First-principles data

With PBEsol, we obtain for HfO8TiZr2 (space group P-1) a ΔH_mix relative to HfTi3O8 (C2/m) and HfZr3O8 (C2/m) of 13.07 meV/atom.